the reaction CH3CH2OH* → CH2CH2OH* + H* on Ru(0001) precovered with 5.9 Cl per nm², 1.02 nm² cell by rev-vdW-DF2 (remark: this method missed its lab check on clean surfaces' barriers; the barrier may be too high, as the path starts above the reactants' lowest state; any barrier to entering the layer is left out) → apparent activation energy relative to the gas-phase reactant -0.17 eV
elementary step SiH$_3$N(CH$_3$)$_2$* → N(CH$_3$)$_2$* + SiH$_3$* on CoSi(100) (Co/Si termination) precovered with 1.3 N,N'-diisopropylacetamidinate per nm², 1.56 nm² cell, iPr-amd: N,N'-diisopropylacetamidinate by optB88-vdW//rev-vdW-DF2 (remark: the same calculation in rev-vdW-DF2 missed its lab check on clean surfaces' barriers; the program warned about an electronic state; only an estimate, as no saddle converged) → apparent activation energy relative to the gas-phase reactant 0.00 eV
reaction MoCp2Cl2* → MoCp2Cl* + Cl* on Mo(110) precovered with 11.4 Si per nm², 1.75 nm² cell by r2SCAN+rVV10//rev-vdW-DF2 (remark: the same calculation in rev-vdW-DF2 missed its lab check on clean surfaces' barriers) → apparent activation energy relative to the gas-phase reactant -1.18 eV
the reaction Ni(tmeda)Cl2* → NiCl2* + tmeda* on Al/Ni-terminated NiAl(110) precovered with 21.9 Ni per nm², 1.64 nm² cell, tmeda: tetramethylethylenediamine by optB88-vdW//rev-vdW-DF2 (remark: the same calculation in rev-vdW-DF2 missed its lab check on clean surfaces' barriers; the path may rise further; only an estimate, as no saddle converged) → apparent activation energy relative to the gas-phase reactant -2.71 eV
adsorbed Ir(acac)(CO)$_2$ → adsorbed Ir(CO)$_2$ + adsorbed acac on Ir(211) pre-covered by NH at 7.7 nm⁻², 1.82 nm² cell, acac: acetylacetonate by optB88-vdW//rev-vdW-DF2 (remark: the same calculation in rev-vdW-DF2 missed its lab check on clean surfaces' barriers) → apparent activation energy relative to the gas-phase reactant -1.70 eV, ΔE$_{TS}$ relative to the clean surface (gas-phase reference for both) 2.51 eV
reaction Ni(CH2CHCH2)(Cp)* → Ni(CH2CHCH)(Cp)* + H* on Ni/Si-terminated NiSi(111) precovered with 5.2 Cl per nm², 1.16 nm² cell by rev-vdW-DF2 (remark: this method missed its lab check on clean surfaces' barriers; the layer rearranges into a higher form than its reference, and a lower one may exist; the search may have missed a lower arrangement of the layer; the barrier may be too low, as DFT didn't follow the whole path; any barrier to entering the layer is left out) → apparent activation energy relative to the gas-phase reactant -0.01 eV
reaction Ru(tmm)(CO)3* → Ru(CH2C(CH)CH2)(CO)3* + H* on Al-terminated RuAl(100) precovered with 5.0 C2H5 per nm², 1.61 nm² cell, tmm: trimethylenemethane by RPBE//rev-vdW-DF2 → apparent activation energy relative to the gas-phase reactant 4.82 eV
the reaction SiH3Cl* → SiH2Cl* + H* on Si-terminated NiSi2(111) precovered with 5.2 CH2CHCH2 per nm², 1.15 nm² cell by rev-vdW-DF2 (remark: this method missed its lab check on clean surfaces' barriers; the layer has a lower arrangement that the search missed; the surface itself rearranges; the layer rearranges into a higher form than its reference, and a lower one may exist; the search may have missed a lower arrangement of the layer) → apparent activation energy relative to the gas-phase reactant 1.09 eV, ΔE$_{TS}$ relative to the clean surface (gas-phase reference for both) 0.86 eV
the reaction Cu(P(CH3)3)(Cp)* → Cu(cyclo[CCHCHCHCH])(P(CH3)3)* + H* on Al/Cu-terminated θ-CuAl2(101) by rev-vdW-DF2 (remark: this method missed its lab check) → apparent activation energy relative to the gas-phase reactant -0.56 eV
reaction Si$_2$H$_6$* → 2 SiH$_3$* on Si-terminated tetragonal MoSi$_2$(112) precovered with 6.5 Br per nm², 1.24 nm² cell by r2SCAN+rVV10//rev-vdW-DF2 (remark: the same calculation in rev-vdW-DF2 missed its lab check on clean surfaces' barriers; the layer has a lower arrangement that the search missed; the surface itself rearranges; DFT didn't follow the whole path) → apparent activation energy relative to the gas-phase reactant 1.37 eV, ΔE$_{TS}$ relative to the clean surface (gas-phase reference for both) 1.23 eV
*CH$_3$CH(CH$_3$)OH → *CH$_3$C(CH$_3$)OH + *H on PF$_3$*-precovered Rh(111), 3.0 PF$_3$* nm⁻², 1.01 nm² cell by RPBE//rev-vdW-DF2 (remark: any barrier to entering the layer is left out) → apparent activation energy relative to the gas-phase reactant 1.29 eV
the reaction SiH2I2* → SiH2I* + I* on Si-terminated TaSi2(10-12) precovered with 6.5 I per nm², 1.53 nm² cell by RPBE//rev-vdW-DF2 (remark: the barrier may be far too high, as the path may not begin at the reactant's lowest pose; the layer rearranges into a higher form than its reference, and a lower one may exist; the search may have missed a lower arrangement of the layer; any barrier to entering the layer is left out) → apparent activation energy relative to the gas-phase reactant 3.64 eV
reaction RuCl2(CO)3* → RuCl2(CO)2* + CO* on Ru/Si-terminated CsCl-type RuSi(110) precovered with 16.5 Ru per nm², 0.97 nm² cell by RPBE//rev-vdW-DF2 (remark: the surface itself rearranges; the program warned about an electronic state) → apparent activation energy relative to the gas-phase reactant -3.35 eV, ΔE$_{TS}$ relative to the clean surface (gas-phase reference for both) -2.53 eV
dissociation of adsorbed IrCl(CO)$_3$ into adsorbed Ir(CO)$_3$ and Cl on Al/Ir-terminated IrAl(110) with 7.8 preadsorbed H atoms per nm², 1.02 nm² cell by RPBE//rev-vdW-DF2 → apparent activation energy relative to the gas-phase reactant -1.26 eV
elementary step *SiH$_3$CH$_3$ → *SiH$_2$CH$_3$ + *H on Si-terminated C54-TiSi$_2$(111) in the presence of 4.4 preadsorbed CH$_3$CH(CH$_3$)O per nm², 1.36 nm² cell by RPBE//rev-vdW-DF2 (remark: the layer has a lower arrangement that the search missed; the saddle has no imaginary mode on a rigid slab; the surface itself rearranges; counts from the reactant's rearranged layer; the top may be too high, as its layer is in a higher form than the reactant's; the search may have missed a lower arrangement of the layer; a reactant or product has no intact minimum) → apparent activation energy relative to the gas-phase reactant 2.24 eV
I transfer to the surface (SiH$_2$I$_2$* → SiH$_2$I* + I*) on the Si-terminated (112) slab of tetragonal WSi$_2$ with a preadsorbed Br layer of 6.4 atoms nm⁻², 1.24 nm² cell by optB88-vdW//rev-vdW-DF2 (remark: the same calculation in rev-vdW-DF2 missed its lab check on clean surfaces' barriers; the layer has a lower arrangement that the search missed; the surface itself rearranges; the layer rearranges into a higher form than its reference, and a lower one may exist) → apparent activation energy relative to the gas-phase reactant 1.30 eV